Simulation summary

reaction Ru(C2H5)Cp(CO)2* → Ru(C2H5)(CO)2* + (Cp)* on Ru(0001) precovered with 7.5 NH per nm², 1.59 nm² cell
functional: harmonic transition-state theory on RPBE//rev-vdW-DF2
remark: may be too fast, as any rise to the separated fragments isn't counted; the reactant is unbound in this method, so this means little
log10 of the forward rate coefficient in s⁻¹ at 200 °C: 4.3
log10 of the forward rate coefficient in s⁻¹ at 300 °C: 6.2
log10 of the forward rate coefficient in s⁻¹ at 400 °C: 7.5

ScCp2Cl* + AlCl₃* → ScCp2* + AlCl₄* on the Al/Sc-terminated Al₃Sc(111) surface
functional: harmonic transition-state theory on RPBE//rev-vdW-DF2
remark: further bonds break past the saddle
log10 of the forward rate coefficient in s⁻¹ per surface site at 200 °C, for unit coverages of the reactants: 2.9
log10 of the forward rate coefficient in s⁻¹ per surface site at 300 °C, for unit coverages of the reactants: 4.6
log10 of the forward rate coefficient in s⁻¹ per surface site at 400 °C, for unit coverages of the reactants: 5.7
log10 of the backward rate constant in site⁻¹ s⁻¹ at 300 °C and unit coverages: 12.8

surface reaction CH₂CHCH₂_ads → CH₂CHCH_ads + H_ads on single-crystal Rh(111)
functional: harmonic transition-state theory on r2SCAN+rVV10//rev-vdW-DF2
remark: the same calculation in rev-vdW-DF2 missed its lab check on barriers; the slab's lower magnetic state isn't used
log10 of the forward rate coefficient in s⁻¹ at 200 °C: 8.6
log10 of the forward rate coefficient in s⁻¹ at 300 °C: 9.3
log10 of the forward rate coefficient in s⁻¹ at 400 °C: 9.7
log10 of the backward rate constant in site⁻¹ s⁻¹ at 300 °C and unit coverages: 8.5

surface step CH₂CCCH₂CHC* + O* → CH₂CCCHCHC* + OH* on the (211) face of iridium
functional: harmonic transition-state theory on optB88-vdW//rev-vdW-DF2
remark: the same calculation in rev-vdW-DF2 missed its lab check on barriers
log10 of the forward rate coefficient in s⁻¹ per surface site at 200 °C, for unit coverages of the reactants: 0.3
log10 of the forward rate coefficient in s⁻¹ per surface site at 300 °C, for unit coverages of the reactants: 2.5
log10 of the forward rate coefficient in s⁻¹ per surface site at 400 °C, for unit coverages of the reactants: 4.0
log10 of the backward rate constant in site⁻¹ s⁻¹ at 300 °C and unit coverages: 2.4

AlI* + H* → Al* + HI* on the Mo(111) surface
functional: harmonic transition-state theory on optB88-vdW//rev-vdW-DF2
remark: the same calculation in rev-vdW-DF2 missed its lab check on barriers; only an estimate, as no saddle converged
log10 of the forward rate coefficient in s⁻¹ per surface site at 200 °C, for unit coverages of the reactants: -9.3
log10 of the forward rate coefficient in s⁻¹ per surface site at 300 °C, for unit coverages of the reactants: -5.4
log10 of the forward rate coefficient in s⁻¹ per surface site at 400 °C, for unit coverages of the reactants: -2.6
log10 of the backward rate constant in site⁻¹ s⁻¹ at 300 °C and unit coverages: 10.1

surface step CH₃N(ads) → CH₂N(ads) + H(ads) on CsCl-structured RuSi(110) with mixed Ru/Si termination
functional: harmonic transition-state theory on RPBE//rev-vdW-DF2
log10 of the forward rate coefficient in s⁻¹ at 200 °C: 3.6
log10 of the forward rate coefficient in s⁻¹ at 300 °C: 5.2
log10 of the forward rate coefficient in s⁻¹ at 400 °C: 6.4
log10 of the backward rate constant in site⁻¹ s⁻¹ at 300 °C and unit coverages: 7.3

SiH₂F₂(a) → SiHF₂(a) + H(a) on the Si-terminated (112) face of the tetragonal polymorph of MoSi₂
functional: harmonic transition-state theory on RPBE//rev-vdW-DF2
remark: the barrier may be too low, as DFT didn't follow the whole path
log10 of the forward rate coefficient in s⁻¹ at 200 °C: 5.9
log10 of the forward rate coefficient in s⁻¹ at 300 °C: 6.8
log10 of the forward rate coefficient in s⁻¹ at 400 °C: 7.5
log10 of the backward rate constant in site⁻¹ s⁻¹ at 300 °C and unit coverages: -1.4
log10 of the reactive sticking coefficient at 300 °C: -9.4